First-principles data

r2SCAN meta-GGA predicts that As-doped Ge (Fd-3m, 6.8×10²⁰ cm⁻³, 1.56 at.% substitutional As) (periodic array of neutral dopants, at the undoped r2SCAN lattice, no spin-orbit coupling, conduction band edge taken at L) (remark: not checked against measurements) has a VBM shift upon doping, with host-core alignment of -0.062 eV, a Bloch character retained by the valence band edge of 99 %, a projection of the VBM state onto As of 1.4 %, a conduction-band shift ΔEc relative to the undoped crystal, aligned at the host cores of -0.084 eV, an unfolded weight at the conduction band edge Ec of 97 % and an arsenic character of the conduction band edge of 1.8 %.

binary-encounter-Bethe (BEB) theory on Hartree-Fock orbitals with an ωB97M-V threshold predicts that gaseous GaH2 (name: gallium dihydride) (remark: not checked against measurements) has a maximum total ionisation cross section by electron impact of 4.39 Å² and an incident electron energy at maximum ionization cross section of 60 eV.

r2SCAN meta-GGA gives slip by [010] on (001) in orthorhombic NiSi in Pnma, No. 62 (between atomic planes 0.93 Å apart, axes b < a < c) (remark: not checked against measurements) an unstable stacking energy, atoms relaxed laterally as well as along the fault normal of 1478 mJ/m² and a fraction of the full slip at which the generalized stacking fault energy peaks, also relaxed laterally of 0.45.

optB88-vdW//r2SCAN+rVV10 predicts that the reaction O-[C4H12NSi]* + MoCl5 → O-MoCl4* + [C4H12NSi]Cl* at a full inhibitor layer of bis(dimethylamino)dimethylsilane (bound by SiMe2(NMe2)2 + H* → SiC4H12N* + C2H7N; 1.9 per nm²), less one molecule per cell, on disordered RuO2 layer on Ru(0001), with 3.8 OH per nm² (a model of ruthenium's native oxide) (1.57 nm² cell) (remark: not checked against measurements; a lower path may exist; from a constrained structure, not a true saddle; its electronic state is in doubt; one patch of a glass that a learned potential made) has a TS energy relative to separated reactants of 2.18 eV and an activation energy from the adsorbed state of 5.16 eV.

ωB97X-D3(BJ) gives gaseous Si2H5Cl (name: chlorodisilane) a Hirshfeld fragment charge q(SiH3) of 0.02 e, a Hirshfeld fragment charge q(SiH2) of 0.11 e and a Cl Hirshfeld charge of -0.13 e.

LC-ωPBE-D3(BJ)/SMD//B3LYP-D4 gives the aqueous Si(OH)2F-OSiH3 + H3PO4 reaction (Si–O cleavage, SiO2 cluster model) (3 further explicit waters, etchant at 1 mol/L, associative path) (remark: this method missed its lab check) a reactant-complex free energy at 25 °C, referenced to the free reactants of 17.5 kJ mol⁻¹, a ΔG of TS1 for Si-O bond formation at 25 °C with respect to the separate reactants of 38.9 kJ mol⁻¹, a Gibbs energy of the addition intermediate at 25 °C measured from the isolated reactants of 30.7 kJ mol⁻¹, a Gibbs free energy of TS2 (Si–O bond cleavage with H transfer) relative to the separated reactants at 25 °C of 69.2 kJ mol⁻¹ and a Gibbs free energy of the product complex relative to the separated reactants at 25 °C of 25.1 kJ mol⁻¹.

r2SCAN+rVV10 predicts that a C atom (bonded to O and 3 C; one of 4 alike) of gaseous tetrakis(tert-butoxo)titanium (Ti(OtBu)4) (isolated molecule) has a r(C-O) of 1.42 angstrom, a lower end of the C–C bond-length range of 1.52 angstrom and a maximum bond distance r_max(C–C) of 1.53 angstrom.

r2SCAN meta-GGA predicts that an O atom (bonded to 3 In and 1 Ga; 2.72 Å from the defect) at an O vacancy (charge +2; the missing O was bonded to 2 Ga and 3 Zn; nearest metals Zn at 2.1 Å, Ga at 2.2 Å, Zn at 2.4 Å, Zn at 2.4 Å and Ga at 2.8 Å) in amorphous InGaZnO4 of low density (5.53 g/cm³) (remark: not checked against measurements; a learned potential made the glass; includes a lasting rearrangement of the glass; without the cell's charged background, about 0.2 eV higher per unit of positive charge; with the core hole its sign may differ) has an initial-state O 1s core-level shift (CLS) from the mean O binding energy in the defect-free film of 0.12 eV and a defect-induced initial-state shift in the O 1s binding energy of the same atom of -0.51 eV.

r2SCAN+rVV10 predicts that SiH2(NEt2)2 adsorbed on amorphous SiO2 with 4.1 OH per nm² (coverage 0.69 per nm², intact) (remark: one small patch, and a learned potential made the glass; the surface is metastable, as it has a lower form) has a shortest H-bond distance r(H···N), surface O-H donor of 1.80 angstrom, a maximum adsorption-induced Si–N bond length change of 0.028 angstrom, a maximum adsorption-induced C–N bond length change of 0.020 angstrom and a maximum adsorption-induced Si–H bond length change of -0.018 angstrom.

r2SCAN-D4//ωB97X-D3(BJ) predicts that gaseous IrOCl⁻ (doublet, anion of: chlorooxoiridium) (remark: a ground state's spin is unsure) has a quartet-state electronic energy with respect to the doublet state of 0.10 eV.

r2SCAN meta-GGA predicts that cubic NbN in Fm-3m, No. 225 (in tension along [110], other stresses relaxed) (remark: in r2SCAN the structure is unstable, or nearly so, even before it's strained) has a stored elastic energy at 7.2% elongation of 35.4 meV atom⁻¹ and a stored elastic energy at 7.5% elongation of 37.7 meV atom⁻¹.

HSE06 on r2SCAN geometries gives a Zn atom (bonded to 4 O; 3.60 Å from the defect) at an O vacancy (charge 0; the missing O was bonded to 4 Zn; nearest metals Zn at 1.5 Å, Zn at 1.6 Å, Zn at 2.3 Å, Zn at 2.4 Å and Zn at 3.6 Å) in amorphous gallium zinc oxide with an atomic Ga:Zn ratio of 1:5 (remark: such values missed their lab check; a learned potential made the glass; the sign means little, as η is near 1) a ⁶⁷Zn quadrupole coupling C_Q (eQV_zz/h) of -21.3 MHz.

RPBE ΔSCF on r2SCAN+rVV10 geometries gives a C atom (in CH3; bonded to 3 H, and to Al and 2 Ru of the surface; one of 2 alike) of reacted InMe3 (split into CH3In (on Al and Ru) and 2 × CH3 (on Al and Ru)) on clean RuAl(110) surface (coverage 1.00 per nm²) (remark: not checked against measurements; other products may be lower) a work-function-corrected C 1s BE shift (adsorbate-free surface Φ added) relative to C coordinated to 3 H and one In in trimethylindium (TMI) vapor of -0.48 eV.

r2SCAN+rVV10 gives a Nb atom (bonded to 4 N) of gaseous (tert-butylimido)tris(diethylamido)niobium (Nb(NtBu)(NEt2)3) (isolated molecule) a minimum bond distance r_min(Nb–N) of 1.77 angstrom and a Nb-N bond length (max) of 2.02 angstrom.

transition-state theory on rev-vdW-DF2//r2SCAN+rVV10 (no better than guessing on published processes) predicts that the initial uptake of (ethylcyclopentadienyl)(pyrrolyl)ruthenium with no inhibitor on clean ruthenium (0001) versus OH-terminated amorphous SiO2 (4.1 OH/nm²) (precursor at 10 Pa) (remark: this method missed its lab check on sticking probabilities; first steps on ideal surfaces, not a film's selectivity; one patch of a glass that a learned potential made; the limits are for a further step that takes 1 s or no time; the slab has a lower form; this approach missed its lab check on selectivity; uptake on Ru(0001) may be too high; uptake on SiO2 is rough) has a lower bound on the uptake rate on Ru(0001) relative to that on SiO2 at 150 °C, as log10 of 0.0 and an upper limit of log10(R_Ru(0001)/R_SiO2) for uptake at 150 °C of 6.9.

r2SCAN ΔSCF gives a Ga atom (neighbours O at 1.81, 1.83, 1.84 and 1.90 Å; nearest metal Zn at 3.05 Å) in a-InGaZnO (In:Ga:Zn = 4:2:3) (defect-free, quenched sample 1) (remark: not checked against measurements; a learned potential made the glass) a Ga 2p chemical shift in binding energy, referenced to the average of all Ga sites in the defect-free film of -0.33 eV.